Simulation summary

We ran DFT (r2SCAN) on Ir4V3Zn (space group P4/mmm) and found that its electrons per atom (filled shells, V 3d) is 3.8, its band centre from the Fermi level (filled shells, V 3d) is -2.43 eV, its electrons per atom (filled shells, Ir 5d) is 8.0, its band centre from the Fermi level (filled shells, Ir 5d) is -3.42 eV, its electrons per atom (filled shells, Zn 3d) is 10 and its band centre from the Fermi level (filled shells, Zn 3d) is -7.28 eV.
When Fe4HfW (space group F-43m) is calculated with DFT (r2SCAN), the formation energy is 0.01 eV/atom.
When CsH6InRu (space group P312) is calculated with DFT (r2SCAN), the volume is 14.6 Å³/atom.
We ran r²SCAN+rVV10 on AlBa2Sb2 (space group Ibam) and found that its bulk modulus is 34 GPa.
We ran DFT (r2SCAN) on ordered Zr0.5Ti0.5Fe (space group P4/mmm) and found that its states at the Fermi level is 0.69 per eV per atom.
When Ga4Ge4La3 (space group Immm) is calculated with DFT (r2SCAN), the interband ε2 (0.5 eV) is 100, the interband ε2 (0.75 eV) is 58, the interband ε2 (1 eV) is 42, the interband ε2 (1.25 eV) is 33, the interband ε2 (1.5 eV) is 28 and the interband ε2 (2 eV) is 19.
We ran DFT (r2SCAN) on ordered LaPd2In0.5Ga1.5 (space group P-4m2) and found that its electrons per atom (filled shells, La 5d) is 1.9, its band centre from the Fermi level (filled shells, La 5d) is -2.40 eV, its electrons per atom (filled shells, La 4f) is 0.2, its band centre from the Fermi level (filled shells, La 4f) is -1.81 eV, its electrons per atom (filled shells, Pd 4d) is 9.3 and its band centre from the Fermi level (filled shells, Pd 4d) is -3.37 eV.
When Co2IrNi8 (space group C2/m) is calculated with DFT (r2SCAN), the calculated band gap is 0.00 eV.
We ran DFT (r2SCAN) on CmCoH6 (space group R-3m) and found that its electron density of states mass is 1.1 m_e, its effective density of conduction states at 300 K is 3e+19 per cm³, its distance to the next conduction band of its spin is 2.97 eV, its distance to the conduction bottom of the other spin is 0.40 eV, its hole mass is 0.38 m_e and its hole density of states mass is 0.38 m_e.
When LiO3Os (space group R-3c) is calculated with DFT (r2SCAN), the electron effective mass is 0.56 m_e.
We ran r²SCAN+U on Ba5V5O14 (space group C2/m) and found that its effective density of valence states at 300 K is 5.9e+19 per cm³, its distance to the next valence band of its spin is 0.13 eV and its distance to the valence top of the other spin is 2.21 eV.
When Ag2Au2Bi (space group C2/m) is calculated with DFT (r2SCAN), the electrons per atom (filled shells, Bi 6p) is 3.5 and the band centre from the Fermi level (filled shells, Bi 6p) is -3.71 eV.